Simulation summary

crystal & symmetry & system & method & isotropic ¹³C hyperfine coupling constant [MHz] & ¹³C anisotropic hyperfine parameter b (A∥ = a + 2b) [MHz] & net spin within the atom's Voronoi cell [electrons] \\
\hline
4H-silicon carbide & No. 186 & complex of an interstitial N atom and Cl substituting for C (Nᵢ–Cl_C), 4H polytype, charge -1, spin 1/2, on the hexagonal site of C, about Cs symmetry, nucleus: C with 4 Si at 1.86 to 1.90 Å, 2.91 Å from the atom with the most spin, mean of 2 alike & DD-PBE0 on HSE06 geometries & 19.6 & 1.57 & 0.028 \\
C & Fd-3m & Hg on C's site, charge 0, spin 1, about C2v symmetry, nucleus: C with 4 C at 1.52 to 1.55 Å, 2.28 Å from the atom with the most spin, mean of 6 alike & PBEsol on HSE06 geometries & 14.9 & 2.20 & 0.034 \\